DFT results

Calculations on a neutral vacant sulfur site in Cu2MgSiSe3S (Cm, #8) with r2SCAN yield a change in total cell magnetization due to one vacancy of 0.00 Bohr magnetons.

With r2SCAN, we obtain for a neutral Pt vacancy in RbPt2S3 (R-3m) a change in total cell magnetization due to one vacancy of 0.00 Bohr magnetons.

With r²SCAN+rVV10, we obtain for a neutral Se vacancy in MnNb3Se6 (P6322) a change in total cell magnetization due to one vacancy of -0.45 Bohr magnetons.

With r2SCAN, we obtain for a neutral vacant carbon site in V2ReC (P6_3/mmc, #194) a change in total cell magnetization due to one vacancy of 0.00 Bohr magnetons.

With r2SCAN, we obtain for a neutral N vacancy in CaHf4N6 (Cmcm) a change in total cell magnetization due to one vacancy of 0.00 Bohr magnetons.

Calculations on a neutral vacant lanthanum site in La3Ag4Si4 (Immm, #71) with r2SCAN yield a change in total cell magnetization due to one vacancy of 0.00 Bohr magnetons.

Calculations on a neutral vacant nitrogen site in MgIn2N2 (P6_3/mmc, #194) with r2SCAN yield a change in total cell magnetization due to one vacancy of 0.00 Bohr magnetons.

Calculations on a neutral In vacancy in V2InN (P63/mmc) with PBEsol yield a change in total cell magnetization due to one vacancy of 0.00 Bohr magnetons.